crystal; symmetry; functional; result; experimental value
HfTiAl; P6_3/mmc, hexagonal; r2SCAN; "D_calc 7.66 g/cc; energy relative to competing phases 75 meV atom⁻¹; cohesive energy Ec 5.19 eV atom⁻¹; density of states at the Fermi level 1.03 per eV per atom"; -
ZrPd5Si; P4/mmm, tetragonal; r2SCAN; "D_calc 9.85 g/cc; energy relative to competing phases -16 meV atom⁻¹; cohesive energy Ec 5.19 eV atom⁻¹; density of states at the Fermi level 0.24 per eV per atom"; -
EuOs2P2; I4/mmm, tetragonal; r2SCAN; "D_calc 11.18 g/cc; energy relative to competing phases 8 meV atom⁻¹; cohesive energy Ec 5.83 eV atom⁻¹; density of states at the Fermi level 0.47 per eV per atom"; -
Zr3TaFe8; R3m, rhombohedral; r2SCAN; "D_calc 8.59 g/cc; energy relative to competing phases 16 meV atom⁻¹; cohesive energy Ec 5.35 eV atom⁻¹; density of states at the Fermi level 0.62 per eV per atom"; -
ZrNb3C; Pnma, orthorhombic; LDA; "D_calc 8.22 g/cc; energy relative to competing phases 243 meV atom⁻¹; density of states at the Fermi level 0.71 per eV per atom"; -
TlCaHfF7; Cmcm, orthorhombic; r2SCAN; "D_calc 5.69 g/cc; energy relative to competing phases -2 meV atom⁻¹; cohesive energy Ec 5.41 eV atom⁻¹"; -
CsSbCl4; P-1, triclinic; vdW-DF3-opt2; D_calc 3.46 g/cc; -
Ba24CrZr5O36; P-1, triclinic; r2SCAN; "D_calc 6.06 g/cc; energy relative to competing phases 61 meV atom⁻¹; cohesive energy Ec 5.81 eV atom⁻¹"; -
Pb2Bi2Po5; P-3m1, trigonal; r2SCAN+rVV10; "D_calc 9.43 g/cc; energy relative to competing phases 7 meV atom⁻¹; cohesive energy Ec 2.83 eV atom⁻¹"; -
ZrCu7Al5; Imm2; r2SCAN; "D_calc 6.33 g/cc; energy relative to competing phases 9 meV atom⁻¹; cohesive energy Ec 4.24 eV atom⁻¹; density of states at the Fermi level 0.26 per eV per atom"; -
MgIn2O4; P4122; r2SCAN+rVV10; "D_calc 6.09 g/cc; energy relative to competing phases 31 meV atom⁻¹; cohesive energy Ec 4.83 eV atom⁻¹"; -
Lu2O2S; P-3m1, trigonal; r2SCAN+D4; "D_calc 9.02 g/cc; energy relative to competing phases -101 meV atom⁻¹"; density 8.9 g/cm³
Y3Mg; P6_3/mmc, hexagonal; r2SCAN; "D_calc 3.95 g/cc; energy relative to competing phases 57 meV atom⁻¹; cohesive energy Ec 3.52 eV atom⁻¹; density of states at the Fermi level 1.04 per eV per atom"; -
HfNbN; P4/nmm, tetragonal; r2SCAN; "D_calc 11.24 g/cc; energy relative to competing phases 45 meV atom⁻¹; cohesive energy Ec 7.09 eV atom⁻¹; density of states at the Fermi level 0.49 per eV per atom"; -
Rb2SrBr4; Pbam, orthorhombic; r2SCAN+rVV10; "D_calc 3.58 g/cc; energy relative to competing phases 12 meV atom⁻¹; cohesive energy Ec 3.54 eV atom⁻¹"; -
LiCd2GaTe4; I-4, tetragonal; r2SCAN+rVV10; "D_calc 5.31 g/cc; energy relative to competing phases 4 meV atom⁻¹; cohesive energy Ec 2.78 eV atom⁻¹"; -
Pd9Si2; Pnma, orthorhombic; PBEsol; "D_calc 10.74 g/cc; energy relative to competing phases -7 meV atom⁻¹; density of states at the Fermi level 0.46 per eV per atom"; density 10.65 g/cm³ (orthorhombic)
KAsO2NH; R-3, rhombohedral; r2SCAN; "D_calc 3.09 g/cc; energy relative to competing phases 118 meV atom⁻¹; cohesive energy Ec 3.83 eV atom⁻¹"; -
Sc2Ti2O7; C2/m, monoclinic; r2SCAN; "D_calc 3.44 g/cc; energy relative to competing phases 10 meV atom⁻¹; cohesive energy Ec 6.94 eV atom⁻¹"; -
GeSb2Se4; R3m; r2SCAN+rVV10; "D_calc 5.78 g/cc; energy relative to competing phases 45 meV atom⁻¹; cohesive energy Ec 3.15 eV atom⁻¹"; -
HfTi6Mn2; C2/m; r2SCAN; "D_calc 6.64 g/cc; energy relative to competing phases 18 meV atom⁻¹; cohesive energy Ec 4.59 eV atom⁻¹; density of states at the Fermi level 0.86 per eV per atom"; -
Sr2TeF2; P-3m1, trigonal; r2SCAN; "D_calc 4.63 g/cc; energy relative to competing phases 111 meV atom⁻¹; cohesive energy Ec 4.77 eV atom⁻¹"; -
ordered SrLa4Sn0.5Si2.5O13; P1, triclinic; r2SCAN; "D_calc 5.37 g/cc; energy relative to competing phases 39 meV atom⁻¹; cohesive energy Ec 6.65 eV atom⁻¹"; -
Hg7Cd24WTe32; P222, orthorhombic; r2SCAN+rVV10; "D_calc 6.29 g/cc; energy relative to competing phases 63 meV atom⁻¹; cohesive energy Ec 2.33 eV atom⁻¹; density of states at the Fermi level 0.02 per eV per atom"; -